Formula & Space group & Case & Method & Work function Φ [eV] \\
\hline
Ba3ScPo2Se3 & P63/mcm & (11-20) surface & r2SCAN+rVV10 & 2.2 \\
AcPt & Fm-3m & (100) surface & PBE & 3.1 \\
tetragonal Pd3PaSe4 & P4_2/mmc, No. 131 & (001)-oriented surface & r2SCAN+rVV10 & 5.5 \\
MgPt$_2$Si & P6$_3$/mmc, #194 & (10$\bar{1}$2) face & r2SCAN & 4.1 \\
CsIr2Ge2 & I4/mmm & (001) surface & r2SCAN & 1.2 \\
LiLu$_2$Os & Fm$\bar{3}$m, #225 & (111) face & r2SCAN & 2.8 \\
B2 PdZr & - & (110) face & r2SCAN+rVV10 & 3.8 \\
Bi$_2$Th & P4/nmm, #129 & (001) face & PBE & 4.4 \\
RuB2 & Pmmn & (110) surface & r2SCAN+rVV10 & 5.4 \\
AcBaTe$_2$ & R$\bar{3}$m, #166 & (10$\bar{1}$4) face & r2SCAN & 2.3 \\
Ge$_2$Th & Cmcm, #63 & (021) face & r2SCAN & 4.2 \\
AuPb2 & I4/mcm & (211) surface & PBE & 3.9 \\
FeB-type YPt & Pnma & (001) surface & r2SCAN+rVV10 & 3.3 \\
CeIr & Cmcm, #63 & (111) face & r2SCAN+rVV10 & 3.4 \\
AlLiPt$_2$ & Fm$\bar{3}$m, #225 & (110) face & PBE & 4.5 \\
CuRu$_2$Sn$_3$Ta$_3$ & Cc, #9 & (010) face & r2SCAN & 4.3 \\
Si$_4$Ta$_3$Zr$_2$ & P2$_1$/c, #14 & (100) face & r2SCAN+rVV10 & 4.7 \\
CaC2-type C$_2$Lu & - & (110) face & PBE & 2.7 \\
Ac$_2$CsTe$_3$ & P$\bar{3}$m1, #164 & (0001) face & r2SCAN & 1.1 \\
fluorite-type PtSn$_2$ & Fm$\bar{3}$m, #225 & (110) face & r2SCAN+rVV10 & 4.6 \\
GePtSm & Pnma, #62 & (100) face & r2SCAN & 2.4 \\
BaZrRh5As2 & P4/mmm & (001) surface & PBE & 1.4 \\
NaW2P3 & P63/mmc & (0001) surface & PBE & 2.1 \\
BaSb$_4$Sc$_6$ & I4/mmm, #139 & (001) face & PBE & 2.9 \\